Calculated properties

[DFT (LDA)] orthorhombic GePd, (001) surface plane, 12.7 Å slab: density of states within about 0.2 eV of the Fermi level = 0.492 states/eV per atom
[DFT-PBEsol] FeSb (space group P63/mmc, hexagonal), (10-10) surface plane, 10.3 Å slab: density of states within about 0.2 eV of the Fermi level = 1.192 states/eV per atom, spin polarisation near the Fermi level = -53.39 %, largest spin moment on one atom = 1.661 μB